Simulation summary

GaAlS<sub>3</sub> (Cm, monoclinic); MACE-MPA-0 (machine-learned potential); enthalpy of formation: -0.80 eV per atom
NbSbCl (P3m1, trigonal); LDA (remark: doubtful: it includes the strain energy of another functional's geometry); enthalpy of formation: -0.66 eV per atom
NaLi<sub>2</sub>CuTiSe<sub>4</sub> (P-42m, tetragonal); rVV10 (remark: doubtful: it includes the strain energy of another functional's geometry); enthalpy of formation: -1.01 eV per atom
SiSn (P6<sub>3</sub>/mmc, hexagonal); r²SCAN; enthalpy of formation: 0.49 eV per atom
ζ′-Au<sub>5</sub>Sn; PBE; enthalpy of formation: -0.05 eV per atom; vs experimental value: formation enthalpy -34.8 kJ/mol (ζ′, hcp)
monoclinic indium monoselenide; r²SCAN (remark: doubtful: it includes the strain energy of another functional's geometry); enthalpy of formation: -0.63 eV per atom; vs experimental value: InSe (phase not stated): formation enthalpy -28 kcal/mol, or -0.607 eV/atom (298 K)
La6ZnInC2 (P4/mmm); SevenNet-0 (machine-learned potential); enthalpy of formation: -0.28 eV per atom
HfZrN<sub>2</sub> (P-6m2, hexagonal); LAK; enthalpy of formation: -1.80 eV per atom
FeNiB<sub>2</sub> (Amm2, orthorhombic); PBEsol; enthalpy of formation: -0.38 eV per atom
HfPtS<sub>2</sub>Se<sub>2</sub> (P-3m1, trigonal); PBE (remark: doubtful: it includes the strain energy of another functional's geometry); enthalpy of formation: -1.01 eV per atom
LiSbSe<sub>2</sub> (Cm, monoclinic); MACE-MPA-0+D3(BJ) (machine-learned potential); enthalpy of formation: -0.68 eV per atom
Ga<sub>3</sub>ScAl<sub>2</sub>N<sub>6</sub> (P31m, trigonal); PBEsol; enthalpy of formation: -1.08 eV per atom
BeCo<sub>2</sub>O<sub>3</sub> (Imm2, orthorhombic); PBE (remark: not the ground state); enthalpy of formation: -1.31 eV per atom
CdSe (P3221); PBE+D3(BJ); enthalpy of formation: -0.49 eV per atom; vs experimental value: CdSe (wurtzite, P63mc): formation enthalpy -34.6 kcal/mol (298 K)
TiAl (P-6m2); PBE; enthalpy of formation: -0.26 eV per atom; vs experimental value: TiAl (P4/mmm): formation enthalpy -75 kJ/mol
lead(II) selenide (Cmcm, orthorhombic); r²SCAN+rVV10+SOC; enthalpy of formation: -0.54 eV per atom; vs experimental value: PbSe (Fm-3m): formation enthalpy -102.9 kJ/mol (298 K)